Computed values

At the HSEsol level, BaMg₅Sb₄ (R3m, No. 160) shows a calculated minimum direct energy gap of 1.01 eV, a calculated fundamental gap including spin–orbit effects of 0.42 eV, a ρ_calc of 4.07 g cm⁻³ and a signed distance to the hull of all other phases (positive above) of 36 meV/atom. At the PBE level, Lu₂Mo₃O₁₂ (R32, No. 155) shows a total magnetic moment per atom of 0.0 Bohr magnetons per atom. According to r2SCAN+rVV10, CsMgScSe2S (Cmcm) has a formation enthalpy of -1.8 eV/atom. According to r2SCAN, CsRbPtCd (F-43m, No. 216) has a ρ_calc of 6.08 g cm⁻³, a signed distance to the hull of all other phases (positive above) of 342 meV/atom, an E_coh of 1.90 eV/atom and a DOS at the Fermi level of 0.00 per eV per atom. At the r2SCAN level, NaCuTiSe₃ (Cmcm, No. 63) shows a largest site-resolved magnetic moment of 0.06 Bohr magnetons, a saturation magnetisation μ_0M_s of 0.00 T and a modulus of the electron spin polarization P(EF) of 43 %. According to PBE force theorem, mean field, CrGeO4 (I41/a) (transition: Curie) has a Curie temperature TC in the mean-field approximation (force theorem) of 394 K. According to HSE06, AcAgO2 (R-3m) has a calculated Eg of 4.0 eV. According to r2SCAN+rVV10, KZnSb (P6₃/mmc, No. 194) has a total magnetic moment per atom of 0.0 Bohr magnetons per atom. According to PBE, Cs₂CrSe₂ (Ibam, No. 72) has a total magnetic moment per atom of 0.0 Bohr magnetons per atom. At the r2SCAN level, Au₃P₃H₄ (C2/c, No. 15) shows a ρ_calc of 5.12 g cm⁻³ and an E_coh of 3.04 eV/atom. At the r2SCAN level, RbPdAuCl₄ (P-1, No. 2) shows a formation enthalpy of -1.0 eV/atom. According to r2SCAN, ZrCoGe (Pnma, No. 62) has a ρ_calc of 7.90 g cm⁻³, a signed distance to the hull of all other phases (positive above) of -54 meV/atom, an E_coh of 5.45 eV/atom and a DOS at the Fermi level of 0.64 per eV per atom. At the r2SCAN level, K₂MnF₄ (I4/mmm, No. 139) shows a ρ_calc of 3.03 g cm⁻³, a signed distance to the hull of all other phases (positive above) of 1 meV/atom and an E_coh of 4.19 eV/atom. When it is measured, the density is 3 g/cm³ (K2NiF4 type, pycnometry). According to r2SCAN, Mo2GaC MAX phase (P63/mmc) has a G-modulus of 101 GPa and a Young's modulus E of 261 GPa. At the r2SCAN level, IrO3 (R-3c) shows a G-modulus of 103 GPa and a Young's modulus E of 244 GPa. According to DD-RSH-CAM with spin-orbit coupling, defect chalcopyrite CdGa2S4 (I-4) has a calculated Eg of 3.9 eV. In the lab, it shows a band gap of 3.4 eV (indirect, optical absorption). At the r2SCAN+rVV10 level, B1 NaCl shows a total magnetic moment per atom of 0.0 Bohr magnetons per atom. At the r2SCAN level, VRu₃PtBe₃ (R-3m, No. 166) shows a largest site-resolved magnetic moment of 0.18 Bohr magnetons, a saturation magnetisation μ_0M_s of 0.06 T, a modulus of the electron spin polarization P(EF) of 14 % and an energy of the lowest non-ferromagnetic order relative to the ferromagnetic state of 1 meV per magnetic atom. At the r2SCAN level, RbCuZnS2 (I-4m2) shows a total magnetic moment per atom of 0.0 Bohr magnetons per atom. At the r2SCAN level, LiMgIrSb (F-43m, No. 216) shows a ρ_calc of 8.89 g cm⁻³, a signed distance to the hull of all other phases (positive above) of 74 meV/atom, an E_coh of 3.73 eV/atom and a DOS at the Fermi level of 0.33 per eV per atom. According to r2SCAN, Mn₃Cu₃SiAs₂ (P-62m, No. 189) has a total magnetic moment per atom of 0.0 Bohr magnetons per atom. According to PBE, L10 CrPd (P4/mmm, No. 123) has an atomic volume of 14 Å^3/atom. At the r2SCAN level, CuMoO₄ (P-1, No. 2) shows a total magnetic moment per atom of 0.2 Bohr magnetons per atom. At the r2SCAN level, ScZr₈Cd (P2₁/m, No. 11) shows a bulk modulus K of 88 GPa.